Computed values

crystal	symmetry	system	theory	remark	result	measured
Ca2FeSbO6	P21/c	manganese-for-iron substitution (MnFe), substituted fraction x = 1/4	GGA-PBEsol	not the ground state	substitution energy -1.1 eV	-
CdZn2O3	I-4m2	-	GGA-PBEsol	-	volume 13 Å³/atom	-
Cs2InBiI6	R-3	lead-for-bismuth substitution (PbBi), substituted fraction x = 1/4	r²SCAN+rVV10+SOC	doubtful: it includes the strain energy of another functional's geometry	substitution energy -0.9 eV	-
HfNb3O6	R-3	tantalum-for-hafnium substitution (TaHf), substituted fraction x = 1/4	r²SCAN	-	net spin moment of the cell 1 μB; largest spin moment on one atom 0.068 μB	-
U2Ni3Al	P63/mmc	(10-10) facet, 4.5-Å-thick slab	GGA-PBEsol	-	surface energy 2.1 J/m2	-
Ag8Sn	I4/mmm	(001) surface, 4.1 Å film	HISS	doubtful: it includes the strain energy of another functional's geometry	surface energy 0.9 J/m2	-
copper indium sulfide (CuInS2)	Pna21	-	GGA-PBEsol	-	lowest optical phonon at the zone centre (negative if imaginary) 49.38 cm⁻¹	-
BaAl2Te4	P4/nbm	(1 0 0) facet, 16.9-Å-thick slab	r²SCAN	-	ionization energy 5.8 eV	-
Fe4Co	Fmmm	(0 1 0) facet, 7.9-Å-thick slab	HSEsol	-	net moment 2.7 μB/atom	-
Sb2Te5	C2/m	2D sheet, 2-layer slab	HSE06+D3(BJ)	-	theoretical smallest direct gap 1.100 eV	-
InAl3As2Sb2	P3m1	(11-20) surface, 8.5 Å film	optB88-vdW	doubtful: it includes the strain energy of another functional's geometry	surface energy 0.5 J/m2	-
Ta2Ir2Au	P4/mbm	titanium-for-tantalum substitution (TiTa), with 8.33% titanium	HSE06	-	density of states within about 0.4 eV of the Fermi level 0.411 states/eV per atom	-
Cd2HgSe2Te	Imm2	sulfur-for-tellurium substitution (STe), substituted fraction x = 1/5	BEEF-vdW	doubtful: it includes the strain energy of another functional's geometry	substitution energy -0.3 eV	-
BaFe2C2	I4/mmm	aluminum-for-iron substitution (AlFe), substituted fraction x = 1/10	HSE06	-	density of states within about 0.4 eV of the Fermi level 0.326 states/eV per atom	-
Rh4Ni	I4/mmm	neutral C interstitial, 25-atom cell	r²SCAN-L	-	density of states within about 0.4 eV of the Fermi level 1.397 states/eV per atom	-
ZrSn3S4Se4	C2/m	As substituting for S (next to 3 Sn), 12.5% As	HSE06	-	theoretical widest gap near the Fermi level 0.439 eV; theoretical gap between filled and empty levels 0.000 eV	-
tungsten diboride (WB2)	R-3m	titanium-for-tungsten substitution (TiW), with 25% titanium	OFR2	-	density of states within about 0.4 eV of the Fermi level 0.260 states/eV per atom	-
Pt2Cu5Ge	Pbam	neutral copper-on-germanium antisite (CuGe), vs. pure elements, 32 atoms/cell	HSE06	doubtful: it includes the strain energy of another functional's geometry	defect formation energy 0.0 eV	-
CaIr2SiGe	I4mm	(100) surface, 4.1 Å film	r²SCAN	-	mean distance to the nearest neighbour 2.474 Å; distance between the film's outermost nuclei 2.687 Å; shortest distance between two atoms 2.306 Å	-
TiMo2	I4/mmm	-	HSE06	-	density of states within about 0.2 eV of the Fermi level 0.655 states/eV per atom; mean Fermi velocity 5.498 10⁵ m/s	-
HfTi4Mo3Si8	Pmm2	C substituting for Si (site 2 of 4), 1 in 16	r²SCAN	-	density of states within about 0.4 eV of the Fermi level 0.552 states/eV per atom	-
cadmium(II) oxide (CdO)	P63/m	(0001) facet, 5.6-Å-thick slab	r²SCAN	-	surface energy 0.7 J/m2	CdO (Fm-3m): mean surface energy 0.5 J/m² (rough surface enthalpy from heat of dissolution of powder, heat of solution calorimetry)
Pt2Pd8Sn	P-1	neutral tin-on-platinum antisite (SnPt), supercell of 33 atoms	HSE03	-	density of states within about 0.4 eV of the Fermi level 0.749 states/eV per atom	-
Ba3SrNb2O9	P-3m1	sodium-for-barium substitution (NaBa) (12-fold site), substituted fraction x = 1/9	GGA-PBEsol	-	net spin moment of the cell 1 μB; largest spin moment on one atom 0.130 μB	-
Rh3CuGa4	I4/mmm	-	r²SCAN	-	density of states within about 0.2 eV of the Fermi level 0.282 states/eV per atom; shear modulus (Hill average) 61.36 GPa; Young's modulus (Hill average) 164.8 GPa; elastic constant C11 255.0 GPa; elastic constant C12 125.6 GPa; elastic constant C13 153.9 GPa	-
Zr4Al	I4/m	(0 0 1) facet, 8.5-Å-thick slab	LDA	-	work function 3.9 eV	-
Hg2Zn5Se2Te5	P1	bismuth-for-mercury substitution (BiHg) (next to 4 Te), substituted fraction x = 1/4	GGA-PBEsol	-	substitution energy 1.4 eV	-
K2LiSb	Cmcm	neutral K vacancy, 32-atom cell	LDA	doubtful: the moment doesn't fit the electron count, so bands are partly filled on this k-mesh	net spin moment of the cell 0.713 μB; largest spin moment on one atom 0.211 μB	-
IrNiSi4	R-3m	germanium-for-silicon substitution (GeSi) (4-fold site), substituted fraction x = 1/16	rev-vdW-DF2	doubtful: it includes the strain energy of another functional's geometry	substitution energy 0.5 eV	-
GdCuGa3	I4mm	(1 0 0) facet, 4.1-Å-thick slab	PBEsol+SOC	-	surface energy 1.2 J/m2	-
Sn2NiF6	P-3	-	LDA+U	-	theoretical band gap 3.0 eV	-
Y2Pt3CuGe4	P-4m2	neutral platinum monovacancy (VPt) (4-fold site), supercell of 30 atoms	r²SCAN	-	mean outward shift of the defect site's first shell of neighbours -0.108 Å; largest shift of a host atom 0.109 Å	-